First-principles data

According to Boltzmann equation in r²SCAN, TlY₅Te₅ (space group #8) (temperature: 300) (remark: without scattering by electrons; metallic, and in good metals electrons carry most of the heat; the lattice part leaves out scattering by electrons, so may be too high) has a directionally averaged lattice thermal conductivity κ_L at 300 K from the r2SCAN phonon BTE of 3.49 W/(m K), a minimum principal component of κ_ph(300 K) from the BTE at the r²SCAN level of 2.38 W/(m K) and a lattice thermal conductivity anisotropy ratio κ_max/κ_min at 300 K (BTE, r2SCAN) of 1.82.